DFT results

Task: estimate the r2SCAN+rVV10 result for Ta3WC4 (P-1) (C2/m atomic arrangement with 42% mixed pairs).
Answer: density of states N(E) averaged over approximately EF ± 0.4 eV 0.309 states/eV per atom

Task: estimate the PBEsol result for CoNi4Si10 (Immm).
Answer: density of states N(E) averaged over approximately EF ± 0.4 eV 0.223 states/eV per atom

Task: estimate the PBEsol result for VNb2TaO8 (Cmmm).
Answer: density of states N(E) averaged over approximately EF ± 0.4 eV 0.418 states/eV per atom, spin polarization near the Fermi level 31.27 % and maximum site-projected spin moment 1.593 Bohr magnetons

Q: What does r2SCAN give for In2AsSb (P4mm) (Pmm2 starting configuration) (remark: doubtful)?
A: The density of states N(E) averaged over approximately EF ± 0.4 eV is 0.344 states/eV per atom.